According to ωB97M-V/C-PCM//B3LYP-D4, Si-Si scission by HF(aq) (Si model cluster: SiHF2-SiH3) (3 further explicit waters, etchant at 1 mol/L, associative path) (remark: this method missed its lab check) has a ΔG of the product complex vs. separated reactants (25 °C) of -103.9 kJ mol⁻¹.

According to ωB97M-V/C-PCM//B3LYP-D4, the aqueous reaction of OH⁻ with [In(OH)3-OSi(OH)3]⁻ (a cluster representing a silicate of In) that breaks the In–O bond (3 further explicit waters, etchant at 1 mol/L, hydrolysis) (remark: this method missed its lab check; continuum solvation is poor at so high a charge; includes the metal's uptake of water; the metal may hold too few waters; forms with a further bridge, which can be much lower, were left out) has a ΔG of the product complex vs. separated reactants (25 °C) of -2.8 kJ mol⁻¹.

At the r²SCAN-D4/SMD//B3LYP-D4 level, aqueous etching of the Si–O linkage of the cluster Si(OH)3-OB(OH)2, modelling borosilicate glass, by HF2⁻ and NH4⁺ (3 further explicit waters, etchant at 1 mol/L, its parts already together, associative path) (remark: this method missed its lab check) shows a ΔG of the product complex vs. separated reactants (25 °C) of -7.6 kJ mol⁻¹.

At the LC-ωPBE-D3(BJ)/SMD//B3LYP-D4 level, NH2O⁻-induced splitting of Ge(OH)3-SiH3 (SiGe model cluster) at its Ge–Si bond under aqueous conditions (3 further explicit waters, etchant at 1 mol/L, associative path) (remark: this method missed its lab check) shows a ΔG of the product complex vs. separated reactants (25 °C) of -28.1 kJ mol⁻¹.

At the ωB97M-V/C-PCM//B3LYP-D4 level, the SiF3-NHSiH3 + HF reaction in water (Si–N bond breaking, silicon nitride cluster model) (2 further explicit waters, etchant at 1 mol/L, associative path) (remark: this method missed its lab check) shows a ΔG of the product complex vs. separated reactants (25 °C) of -55.5 kJ mol⁻¹.

At the PBE0-D3(BJ)/SMD//B3LYP-D4 level, the aqueous cleavage of the Hf-O bond of Hf(OH)3-OHf(OH)3 (a cluster model of HfO2) by HF (1 further explicit water, etchant at 1 mol/L, a path on which the metal first binds the new group) (remark: this method missed its lab check; includes the metal's uptake of water; the metal may hold too few waters; forms with a further bridge, which can be much lower, were left out) shows a ΔG of the product complex vs. separated reactants (25 °C) of -33.4 kJ mol⁻¹.

At the PBE0-D3(BJ)/SMD//B3LYP-D4 level, HF2⁻-induced splitting of Ti(OH)3-OTi(OH)3 (TiO2 model cluster) at its Ti–O bond under aqueous conditions (1 further explicit water, etchant at 1 mol/L, a path on which the metal first binds the new group) (remark: this method missed its lab check; includes the metal's uptake of water; the metal may hold too few waters; with so few waters the separated reactants lie too high, so the etchant seems too reactive; forms with a further bridge, which can be much lower, were left out) shows a ΔG of the product complex vs. separated reactants (25 °C) of -16.1 kJ mol⁻¹.

At the PBE0-D3(BJ)/SMD//B3LYP-D4 level, breaking of the silicon-oxygen (Si-O) bond of Si(C2H5)(OH)2-OSiH3, a cluster model of a low-k film or a silane monolayer, by H3PO4 in water (3 further explicit waters, etchant at 1 mol/L, associative path) (remark: this method missed its lab check) shows a ΔG of the product complex vs. separated reactants (25 °C) of 18.5 kJ mol⁻¹.